{"compound": "Ba2PbB6O12", "space_group": "R-3c", "method": "r2SCAN", "average Bader charge of Ba [e]": 1.69, "average Bader charge of Pb [e]": 1.50, "average Bader charge of B [e]": 2.41, "average Bader charge of O [e]": -1.61}
{"compound": "Ca6ZnIn3", "space_group": "P21/m", "method": "r2SCAN", "average Bader charge of Ca [e]": 1.24, "average Bader charge of Zn [e]": -2.04, "average Bader charge of In [e]": -1.80}
{"compound": "BiCdF6", "space_group": "P-31c", "method": "r2SCAN", "average Bader charge of Bi [e]": 2.58, "average Bader charge of Cd [e]": 1.57, "average Bader charge of F [e]": -0.69}
{"compound": "CsRbAgBi", "space_group": "P21/m", "method": "r2SCAN+rVV10", "average Bader charge of Cs [e]": 0.69, "average Bader charge of Rb [e]": 0.71, "average Bader charge of Ag [e]": -0.34, "average Bader charge of Bi [e]": -1.06}
{"compound": "ZrMoSb4", "space_group": "Cm", "method": "r2SCAN", "average Bader charge of Zr [e]": 1.42, "average Bader charge of Mo [e]": 0.37, "average Bader charge of Sb [e]": -0.45}
{"compound": "Pd5GaTe", "space_group": "P4/mmm", "method": "r2SCAN", "average Bader charge of Pd [e]": -0.19, "average Bader charge of Ga [e]": 0.70, "average Bader charge of Te [e]": 0.23}
{"compound": "LaFe4Ge6", "space_group": "I-42m", "method": "r2SCAN", "average Bader charge of La [e]": 1.47, "average Bader charge of Fe [e]": -0.03, "average Bader charge of Ge [e]": -0.23}
{"compound": "Ruddlesden-Popper K3Zn2F7", "method": "r2SCAN", "average Bader charge of K [e]": 0.89, "average Bader charge of Zn [e]": 1.51, "average Bader charge of F [e]": -0.81}
{"compound": "HfRhGa5", "space_group": "P4/mmm", "method": "r2SCAN", "average Bader charge of Hf [e]": 1.39, "average Bader charge of Rh [e]": -1.04, "average Bader charge of Ga [e]": -0.07}
{"compound": "RhPd4Cu5", "space_group": "P4/mmm", "method": "r2SCAN", "average Bader charge of Rh [e]": -0.17, "average Bader charge of Pd [e]": -0.26, "average Bader charge of Cu [e]": 0.25}
{"compound": "C8H17NO2", "space_group": "P21", "method": "r2SCAN+rVV10", "average Bader charge of C [e]": 0.29, "average Bader charge of H [e]": 0.08, "average Bader charge of O [e]": -1.28, "average Bader charge of N [e]": -1.12}
{"compound": "Ca2Ir2Sb", "space_group": "C2/c", "method": "r2SCAN", "average Bader charge of Ca [e]": 1.38, "average Bader charge of Ir [e]": -1.33, "average Bader charge of Sb [e]": -0.12}
{"compound": "Ca2YMoO6", "space_group": "C2/m", "method": "r2SCAN+U", "average Bader charge of Ca [e]": 1.60, "average Bader charge of Y [e]": 2.20, "average Bader charge of Mo [e]": 2.68, "average Bader charge of O [e]": -1.35}
{"compound": "YNiBC", "space_group": "P4/nmm", "method": "r2SCAN", "average Bader charge of Y [e]": 1.88, "average Bader charge of Ni [e]": -0.14, "average Bader charge of B [e]": 0.51, "average Bader charge of C [e]": -2.25}
{"compound": "Na2ZrS3", "space_group": "C2/m", "method": "r2SCAN", "average Bader charge of Na [e]": 0.86, "average Bader charge of Zr [e]": 2.24, "average Bader charge of S [e]": -1.32}
{"compound": "BaAu2In", "space_group": "R-3m", "method": "r2SCAN", "average Bader charge of Ba [e]": 1.35, "average Bader charge of Au [e]": -0.90, "average Bader charge of In [e]": 0.44}
{"compound": "CeHfFe2H6", "space_group": "R-3m", "method": "r2SCAN", "average Bader charge of Ce [e]": 1.81, "average Bader charge of Hf [e]": 1.74, "average Bader charge of Fe [e]": -0.18, "average Bader charge of H [e]": -0.53}
{"compound": "NaMgSbCl6", "space_group": "P-31c", "method": "r2SCAN+rVV10", "average Bader charge of Na [e]": 0.89, "average Bader charge of Mg [e]": 1.74, "average Bader charge of Sb [e]": 1.71, "average Bader charge of Cl [e]": -0.72}
{"compound": "Eu4Bi3", "space_group": "I-43d", "method": "r2SCAN+rVV10", "average Bader charge of Eu [e]": 1.28, "average Bader charge of Bi [e]": -1.71}
{"compound": "Rb3Li2PbCl9", "space_group": "P-3m1", "method": "r2SCAN+rVV10", "average Bader charge of Rb [e]": 0.89, "average Bader charge of Li [e]": 0.90, "average Bader charge of Pb [e]": 1.76, "average Bader charge of Cl [e]": -0.69}
{"compound": "Sc6GeAs2Te3", "space_group": "C2/m", "method": "r2SCAN", "average Bader charge of Sc [e]": 1.61, "average Bader charge of Ge [e]": -1.98, "average Bader charge of As [e]": -1.85, "average Bader charge of Te [e]": -1.33}
{"compound": "BiPdSe", "space_group": "P213", "method": "r2SCAN", "average Bader charge of Bi [e]": 0.72, "average Bader charge of Pd [e]": -0.17, "average Bader charge of Se [e]": -0.55}
{"compound": "Sc8As3Se4", "space_group": "C2/m", "method": "r2SCAN", "average Bader charge of Sc [e]": 1.50, "average Bader charge of As [e]": -1.92, "average Bader charge of Se [e]": -1.56}
{"compound": "IrAlSi", "space_group": "Amm2", "method": "r2SCAN", "average Bader charge of Ir [e]": -2.82, "average Bader charge of Al [e]": 2.11, "average Bader charge of Si [e]": 0.70}